First-principles data

At the r²SCAN+rVV10 level, the reaction Si2H6(g) → SiH3* + SiH3* (dissociative adsorption) at the two atoms of one dimer (bare Si and bare Si) on H-passivated Si(001)-2×1, except at the reaction site, with a single subsurface C atom just below that site (2.36 nm² supercell) (remark: this method missed its lab check on barriers; a lower path may exist) shows an activation energy from the adsorbed state of 0.52 eV, a transition state energy with respect to the isolated reactants of 0.04 eV, an E$_a$,rev of 2.72 eV and an overall energy barrier (largest rise from any state to a later one) of 0.52 eV.
According to rev-vdW-DF2//r²SCAN+rVV10, the etch step (*Si)2SiF2 + HF(g) + HF(g) → (*Si)SiF3 + *SiH + HF(g) (HF breaking the Si-Si back bond, with a second HF as the proton's relay; once the site has reacted with 1 HF) on Si(100)-(2×1):H with one H on each dimer atom (1.18 nm² supercell) (remark: r2SCAN+rVV10 missed its lab check on barriers; other bonds change too) has an activation energy from the adsorbed state of 1.48 eV, a TS energy relative to separated reactants of 0.88 eV and an E$_a$,rev (from the adsorbed products) of 2.19 eV.
According to HSE06-D3(BJ)//r²SCAN+rVV10, the reaction H* + H* → H2(g) (recombinative desorption) at the two atoms of one dimer (Si-H and Si-H) on otherwise clean Ge(001)-2×1, with its top layer of Si (2.56 nm² cell) (remark: r2SCAN+rVV10 missed its lab check on barriers) has a ΔE‡ of 2.44 eV and an activation energy of the reverse reaction starting from the adsorbed products of 0.47 eV.
According to r²SCAN+rVV10, the etch step (*N)Si(OH)3 + HF(g) → *NH + SiF(OH)3(g) (HF breaking the last Si-N back bond; once the site has reacted with 2 H2O) on β-Si$_3$N$_4$(0001) with 6.0 × 10^14 cm⁻² NH$_2$ and 6.0 × 10^14 cm⁻² NH (1.50 nm² supercell) (remark: this method missed its lab check on barriers; a higher saddle may lie on the way; a lower path may exist) has an activation energy from the adsorbed state of 1.32 eV, a TS energy relative to separated reactants of 0.36 eV and an E$_a$,rev (from the adsorbed products) of 2.17 eV.